Calculated properties

A (001) film of LaAu (about 9 Å thick) was studied in r2SCAN, where its electron work function equals 2.8 eV. GaInPbO4 (Imma) was studied in HSE06, where its ρ equals 7.886 g cm⁻³, its nearest-neighbor distance averaged over all atoms equals 2.082 Å, its length of lattice vector a equals 6.123 Å, its lattice parameter b equals 6.981 Å, its length of lattice vector c equals 8.981 Å and its mean separation ⟨d⟩ between indium and its 6 closest neighbors equals 2.218 Å.